Calculated properties

compound & space group & system & theory & remark & result \\
\hline
Ti2RhNiSb2 & R3m & (11-20) surface, 4.2 Å film & PET-OMat-S (machine-learned potential) & - & surface energy σ 1.30 J m-2 \\
HfNiSi$_2$ & P4/nmm & - & PET-OMat-S (machine-learned potential) & without LO-TO splitting & top zone-centre optical mode 378 1/cm \\
1T-VTe$_2$ & - & - & HISS & - & highest spin moment of any atom 1.999 μB \\
Rb$_4$AuBr$_3$ & Cmmm & neutral bromine-site vacancy (site 2 of 2), 32-atom simulation cell & HLE16 & - & total spin moment per cell 1.005 μB; highest spin moment of any atom 0.010 μB \\
VNb4O12 & P1 & - & r2SCAN & - & highest spin moment of any atom 0.798 μB \\
Ta$_2$Nb$_5$Rh & I4/mmm & neutral rhodium-site vacancy, relative to the pure elements, supercell of 32 atoms & HSE06 & doubtful: it includes the strain energy of another functional's geometry & defect formation enthalpy ΔH$_f$ 4.81 eV \\
RbZnP & P6$_3$/mmc & (11-20) face, 10.1 Å thick film & r2SCAN & - & surface energy σ 0.47 J m-2 \\
WCo$_5$Pt$_6$ & Cmmm & (010) face, 17.0 Å thick film & r2SCAN+rVV10 & - & work function φ 4.92 eV \\
La$_4$InTe$_3$ & I4/mmm & - & HSE12 & - & computed electronic band gap 0.00 eV \\
Ca$_2$LaTaO$_6$ & R-3 & - & r2SCAN & - & computed largest gap near E$_F$ 4.306 eV; computed electronic gap between occupied and empty levels 4.306 eV \\
VPt$_2$S$_3$Se$_3$ & Cm & - & HSE06+D3(BJ) & - & computed electronic band gap 0.70 eV \\
Zr$_3$O & P6$_3$22 & nickel-on-zirconium substitution, substitution level 1/18 & HSE06 & - & substitution energy E$_{sub}$ 1.45 eV \\
rutile VO$_2$ & P4$_2$/mnm & (001) face, 7.0 Å thick film & r2SCAN & doubtful & average nearest-neighbor distance 1.835 Å; distance between the top and bottom atomic planes of the slab 5.637 Å; shortest interatomic distance 1.790 Å \\
ordered Cs$_{0.2}$K$_{0.8}$H & C2/m & (100) face, 11.7 Å thick film & WC & doubtful: it includes the strain energy of another functional's geometry & surface energy σ 0.31 J m-2 \\
Hf3Te2 & I4/mmm & Zn substituting for Hf (10-fold site), 1 in 15 & PET-OMat-S (machine-learned potential) & doubtful: it includes the strain energy of another functional's geometry & substitution energy E$_{sub}$ 0.74 eV \\
NiAgCu2 & R-3m & (11-20) surface, 6.6 Å film & HSE06 & - & computed electronic band gap 0.00 eV \\
Ti6PdIn & Pm-3 & Co substituting for Pd, 1 in 4 & MACE-MPA-0 (machine-learned potential) & - & substitution energy E$_{sub}$ 0.91 eV \\
Sr5As3 & P63/mcm & La substituting for Sr (14-fold site), 1 in 30 & HSE06 & - & electronic DOS in a window of about ±0.4 eV centered on the Fermi energy 0.195 states/eV per atom \\
ZnGeN$_2$ & R3m & neutral germanium antisite on the zinc site, relative to the pure elements, supercell of 28 atoms & PBEsol & - & defect formation enthalpy ΔH$_f$ 0.91 eV \\
Ba$_2$TiRuO$_6$ & P4/mmm & neutral ruthenium antisite on the titanium site, 40-atom simulation cell & r2SCAN & - & electronic DOS in a window of about ±0.4 eV centered on the Fermi energy 0.206 states/eV per atom; degree of spin polarisation around E$_F$ -58.99 %; total spin moment per cell 10.13 μB; highest spin moment of any atom 1.166 μB \\
Mg$_5$In$_2$Sn$_2$ & C2/m & - & PBEsol & - & elastic Debye temperature θ$_D$ 239.7 K \\
Sr2TiCrO6 & Fm-3m & - & r2SCAN & - & electronic DOS in a window of about ±0.4 eV centered on the Fermi energy 0.293 states/eV per atom; degree of spin polarisation around E$_F$ 99.79 %; highest spin moment of any atom 2.007 μB \\
MgTiFe$_4$ & F-43m & silver-on-magnesium substitution, substitution level 1/4 & PET-OMat-S (machine-learned potential) & - & substitution energy E$_{sub}$ 0.69 eV \\
MnCr$_2$WO$_8$ & Cmmm & - & PBEsol+DMFT & not the ground state & highest long-lived on-site d-electron moment in the paramagnetic (PM) phase 2.963 μB; largest instantaneous d-shell moment m$_{inst}$ 3.122 μB \\